First-principles data

Zn$_2$GeSiN$_4$ (P2$_1$, no. 4), V$_{Zn}$ defect, 2a site at (0.08, 0, 0.37) / r2SCAN with HSE06 band edges (remark: further charges may be stable) / (2−/−) charge transition level above the VBM: 1.71 eV / (2−/−) charge transition level below the CBM: 2.45 eV
w-aluminum nitride, Mg$_{Al}$ defect / HSE06 (remark: further charges may be stable) / (−/0) charge transition level above the VBM: 0.68 eV / (−/0) charge transition level below the CBM: 4.92 eV; vs experiment: AlN (P63mc): defect level above the valence band 630 meV (for Mg, acceptor activation energy)
HgCd3S4 (P-43m), interstitial S / HSE06 / (+/2+) charge transition level above the VBM: 0.46 eV / (+/2+) charge transition level below the CBM: 1.20 eV / (0/+) charge transition level above the VBM: 0.60 eV / (0/+) charge transition level below the CBM: 1.06 eV
beta-GaAlO$_3$, V$_{Al}$ defect / HSE06 (remark: further charges may be stable) / (3−/2−) charge transition level above the VBM: 2.16 eV / (3−/2−) charge transition level below the CBM: 3.03 eV
α-quartz germanium dioxide, V$_{O}$ defect / HSE06 (remark: further charges may be stable) / (0/2+) charge transition level above the VBM: 2.55 eV / (0/2+) charge transition level below the CBM: 3.04 eV
ScAl$_7$N$_8$ (Cm, no. 8), Cr$_{Sc}$ defect / HSE06 / (2−/−) charge transition level above the VBM: 5.20 eV / (2−/−) charge transition level below the CBM: 0.18 eV
NaCdAs (Pnma, no. 62), Na$_{Cd}$ defect / HSE06 / (−/0) charge transition level above the VBM: 0.02 eV / (−/0) charge transition level below the CBM: 0.22 eV
C (carbon) (Fd$\bar{3}$m, no. 227), V$_{C}$ defect / HSE06 / (+/2+) charge transition level above the VBM: 0.28 eV / (+/2+) charge transition level below the CBM: 5.02 eV / (0/+) charge transition level above the VBM: 0.75 eV / (0/+) charge transition level below the CBM: 4.55 eV / (−/0) charge transition level above the VBM: 2.24 eV / (−/0) charge transition level below the CBM: 3.06 eV
In2Se2S (I41md), S on In's site / DD-RSH-CAM (remark: From another starting structure this defect rearranged the whole cell, so a lower form exists, its energies are upper limits, and its levels may be wrong) / (2+/3+) charge transition level above the VBM: 0.35 eV / (2+/3+) charge transition level below the CBM: 2.74 eV / (+/2+) charge transition level above the VBM: 0.41 eV / (+/2+) charge transition level below the CBM: 2.68 eV / (0/+) charge transition level above the VBM: 1.02 eV / (0/+) charge transition level below the CBM: 2.07 eV
AgGa$_2$AsSe$_2$ (I$\bar{4}$m2, no. 119), Si$_{Ga}$ defect / r2SCAN+rVV10 with HSE06 band edges / (0/+) charge transition level above the VBM: 0.90 eV / (0/+) charge transition level below the CBM: 0.01 eV
CaCuSF (P4/nmm, no. 129), Mg$_{Cu}$ defect / r2SCAN with HSE06 band edges (remark: further charges may be stable) / (−/+) charge transition level above the VBM: 2.74 eV / (−/+) charge transition level below the CBM: 0.15 eV
YCuSe$_2$ (C2/m, no. 12), Zr$_{Y}$ defect / DD-RSH-CAM / (0/+) charge transition level above the VBM: 1.49 eV / (0/+) charge transition level below the CBM: 0.76 eV / (−/0) charge transition level above the VBM: 2.13 eV / (−/0) charge transition level below the CBM: 0.12 eV
Al$_4$TiO$_8$ (C2/m, no. 12), Ti$_{Al}$ defect, 4i site at (0.24, 0, 0.63) / HSE06 (remark: further charges may be stable) / (0/+) charge transition level above the VBM: 3.56 eV / (0/+) charge transition level below the CBM: 0.61 eV
2H-MoS2 (P63/mmc), N on S's site next to Nb on Mo's site / r²SCAN / (−/0) charge transition level above the VBM: 0.16 eV / (2−/−) charge transition level above the VBM: 0.59 eV
ZnAlSbTe (R3m), Sb vacancy / HSE06 (remark: further charges may be stable) / (+/3+) charge transition level above the VBM: 0.18 eV / (+/3+) charge transition level below the CBM: 1.87 eV / (−/+) charge transition level above the VBM: 0.82 eV / (−/+) charge transition level below the CBM: 1.23 eV / (3−/−) charge transition level above the VBM: 1.47 eV / (3−/−) charge transition level below the CBM: 0.58 eV
C$_{12}$H$_{18}$Al$_2$Cl$_6$S$_2$ (C2/c, no. 15), V$_{H}$ defect, Wyckoff position 8f (0.05, 0.51, 0.22) / r2SCAN+rVV10 with HSE06 band edges / (0/+) charge transition level above the VBM: 0.10 eV / (0/+) charge transition level below the CBM: 5.10 eV / (−/0) charge transition level above the VBM: 4.36 eV / (−/0) charge transition level below the CBM: 0.83 eV